First-principles data

1. rutile TiO2 (P42/mnm), Co on Ti's site, net spin 4 μB at charge -1 and 3 μB at charge -2: HSE06 + one-dimensional multiphonon theory (remark: the spin is unsure; depends on the cell's size; depends on where the coupling is taken; such values missed their lab check badly, and real capture can be far faster) electron capture cross-section σn at 300 K via direct multiphonon emission, defect charge q = -1 before capture 5.5e-21 cm², electron capture cross-section σn at 150 K via direct multiphonon emission, defect charge q = -1 before capture 1.9e-21 cm², electron capture cross-section σn at 450 K via direct multiphonon emission, defect charge q = -1 before capture 2.1e-20 cm², direct multiphonon rate coefficient for electron capture at T = 300 K into the defect with initial charge q = -1 6.9e-14 cm³/s, Eσ for electron capture near 300 K, initial charge state q = -1 0.07 eV
2. β-Si3N4, C-Ti pair (C_Si–Ti_Si), net spin 1 μB at charge +1 and 0 μB at charge 0, in a metastable form at charge 0: r2SCAN + one-dimensional multiphonon theory with HSE06 coupling (remark: from an extrapolated curve; such values missed their lab check badly, and real capture can be far faster) σp (direct multiphonon, 300 K, q = 0) 9.1e-15 cm²
3. 2H-AlN, Sc-H pair (Sc_Al–H_i), net spin 1 μB at charge 0 and 0 μB at charge -1: DD-r2SCAN + one-dimensional multiphonon theory with HSE06 coupling (remark: one charge is never the lowest (negative U); such values missed their lab check badly, and real capture can be far faster) electron capture cross-section σn at 300 K via direct multiphonon emission, defect charge q = 0 before capture 1e-23 cm²
4. monoclinic Ga2O3, Zr-vacancy pair (Zr_Ga–V_O), on the Ga site with 6 O neighbours at a mean 2.00 Å and the O site with 3 Ga neighbours at a mean 1.87 Å, net spin 0 μB at charge +1 and 1 μB at charge 0: HISS + one-dimensional multiphonon theory with HSE06 coupling (remark: the pair isn't bound at some charges; other routes probably dominate; such values missed their lab check badly, and real capture can be far faster) electron capture cross-section σn at 300 K via direct multiphonon emission, defect charge q = +1 before capture 3.9e-20 cm²
5. diamond cubic Si, B-S pair (B_Si–S_Si), net spin 0 μB at charge +1 and 1 μB at charge 0: r2SCAN + one-dimensional multiphonon theory with HSE06 coupling (remark: from an extrapolated curve; other routes probably dominate; such values missed their lab check badly, and real capture can be far faster) σp (direct multiphonon, 300 K, q = 0) 1.2e-23 cm²
6. sapphire (Al2O3), Au-on-Al substitution, net spin 1 μB at charge +1 and 2 μB at charge 0: HSE06 + one-dimensional multiphonon theory (remark: from an extrapolated curve; other routes probably dominate; depends on where the coupling is taken; such values missed their lab check badly, and real capture can be far faster) σp (direct multiphonon, 300 K, q = 0) 3.8e-21 cm², σp (direct multiphonon, 150 K, q = 0) 3e-21 cm², σp (direct multiphonon, 450 K, q = 0) 6.7e-21 cm², Cp (300 K, direct multiphonon capture, defect charge q = 0 before capture) 3e-14 cm³/s, Ea of the hole-capture cross-section σp(T) around 300 K (initial charge state q = 0) 0.03 eV
7. zinc-blende GaP (F-43m), Hf-on-Ga substitution, net spin 1 μB at charge 0 and 2 μB at charge -1: HSE06 + one-dimensional multiphonon theory (remark: such values missed their lab check badly, and real capture can be far faster) electron capture cross-section σn at 300 K via direct multiphonon emission, defect charge q = 0 before capture 1.7e-15 cm², electron capture cross-section σn at 150 K via direct multiphonon emission, defect charge q = 0 before capture 1.8e-15 cm², electron capture cross-section σn at 450 K via direct multiphonon emission, defect charge q = 0 before capture 1.6e-15 cm², direct multiphonon rate coefficient for electron capture at T = 300 K into the defect with initial charge q = 0 3.3e-08 cm³/s, Eσ for electron capture near 300 K, initial charge state q = 0 0.00 eV
8. 3C-SiC (F-43m), Ag on Si's site, net spin 3 μB at charge 0 and 2 μB at charge -1: HSE06 + one-dimensional multiphonon theory (remark: the spin is unsure; from an extrapolated curve; such values missed their lab check badly, and real capture can be far faster) electron capture cross-section σn at 300 K via direct multiphonon emission, defect charge q = 0 before capture 2.8e-16 cm², electron capture cross-section σn at 150 K via direct multiphonon emission, defect charge q = 0 before capture 3.1e-16 cm², electron capture cross-section σn at 450 K via direct multiphonon emission, defect charge q = 0 before capture 3.1e-16 cm², direct multiphonon rate coefficient for electron capture at T = 300 K into the defect with initial charge q = 0 5.8e-09 cm³/s, Eσ for electron capture near 300 K, initial charge state q = 0 0.00 eV
9. A-type La2O3, C-on-La substitution, net spin 0 μB at charge +1 and 1 μB at charge 0: HISS + one-dimensional multiphonon theory with HSE06 coupling (remark: one charge is never the lowest (negative U); from an extrapolated curve; such values missed their lab check badly, and real capture can be far faster) electron capture cross-section σn at 300 K via direct multiphonon emission, defect charge q = +1 before capture 6.8e-15 cm²
10. wurtzite GaN (P6_3mc), Be-Sc pair (Be_Ga–Sc_Ga), net spin 1 μB at charge 0 and 0 μB at charge -1: HSE06 + one-dimensional multiphonon theory (remark: from an extrapolated curve; near or past the s-wave limit, so it only shows fast capture; such values missed their lab check badly, and real capture can be far faster) σp (direct multiphonon, 300 K, q = -1) 4.4e-14 cm², σp (direct multiphonon, 150 K, q = -1) 2.7e-14 cm², σp (direct multiphonon, 450 K, q = -1) 5.6e-14 cm², Cp (300 K, direct multiphonon capture, defect charge q = -1 before capture) 4.4e-07 cm³/s, Ea of the hole-capture cross-section σp(T) around 300 K (initial charge state q = -1) 0.02 eV
11. monoclinic HfO2 (P2_1/c), Al-vacancy pair (Al_Hf–V_O), on the O site with 4 Hf neighbours at a mean 2.20 Å, net spin 0 μB at charge -1 and 1 μB at charge -2: HSE06 + one-dimensional multiphonon theory (remark: the pair isn't bound at some charges; such values missed their lab check badly, and real capture can be far faster) electron capture cross-section σn at 300 K via direct multiphonon emission, defect charge q = -1 before capture 6.4e-19 cm², electron capture cross-section σn at 150 K via direct multiphonon emission, defect charge q = -1 before capture 1.3e-20 cm², electron capture cross-section σn at 450 K via direct multiphonon emission, defect charge q = -1 before capture 3.9e-18 cm², direct multiphonon rate coefficient for electron capture at T = 300 K into the defect with initial charge q = -1 6e-12 cm³/s, Eσ for electron capture near 300 K, initial charge state q = -1 0.13 eV
12. ordered Hf0.5Zr0.5O2 (Pc), Si-vacancy pair (Si_Hf–V_O), on the O site with 2 Hf + 1 Zr neighbours at a mean 2.11 Å, net spin 0 μB at charge +2 and 1 μB at charge +1: DD-r2SCAN + one-dimensional multiphonon theory with HSE06 coupling (remark: one charge is never the lowest (negative U); from an extrapolated curve; near or past the s-wave limit, so it only shows fast capture; such values missed their lab check badly, and real capture can be far faster) electron capture cross-section σn at 300 K via direct multiphonon emission, defect charge q = +2 before capture 7e-14 cm²
13. zinc-blende AlAs, Al-site vacancy, net spin 2 μB at charge +1 and 3 μB at charge 0, in a metastable form at charge +1: HISS + one-dimensional multiphonon theory with HSE06 coupling (remark: the same atoms are lower as another defect; may be a broken-symmetry spin state; the spin is unsure; such values missed their lab check badly, and real capture can be far faster) σp (direct multiphonon, 300 K, q = 0) 2.6e-14 cm²
14. monoclinic ZrO2 (P21/c), interstitial N, net spin 1 μB at charge -2 and 0 μB at charge -3: HISS + one-dimensional multiphonon theory with HSE06 coupling (remark: one charge is never the lowest (negative U); the carrier changes its orbital on the way; other routes probably dominate; such values missed their lab check badly, and real capture can be far faster) electron capture cross-section σn at 300 K via direct multiphonon emission, defect charge q = -2 before capture 1.8e-22 cm²
15. zircon-type ZrSiO4, Al-on-Si substitution, net spin 1 μB at charge 0 and 0 μB at charge -1: HISS + one-dimensional multiphonon theory with HSE06 coupling (remark: the same atoms are lower as another defect; from an extrapolated curve; near or past the s-wave limit, so it only shows fast capture; such values missed their lab check badly, and real capture can be far faster) σp (direct multiphonon, 300 K, q = -1) 1.9e-12 cm²
16. wurtzite ZnO (P63mc), Ag on Zn's site next to a vacancy of Zn, net spin 0 μB at charge -1 and 1 μB at charge -2: DD-r2SCAN + one-dimensional multiphonon theory with HSE06 coupling (remark: a lower electronic state was found; from an extrapolated curve; other routes probably dominate; depends on where the coupling is taken; such values missed their lab check badly, and real capture can be far faster) σp (direct multiphonon, 300 K, q = -2) 6.9e-17 cm²